Simulation summary

* orthorhombic ScZn2Ge2 (Cmcm, No. 63): r2SCAN (remark: metallic, and in good metals electrons carry most of the heat) bulk over shear modulus 1.50, longitudinal sound speed 5.11 km/s, transverse sound speed 3.03 km/s, mean sound speed 3.36 km/s, Debye temperature 392 K, minimum lattice thermal conductivity 0.96 W/(m K)
* Sc8IrAu2 (C2/m): r2SCAN elastic constant (C46) 0.2 GPa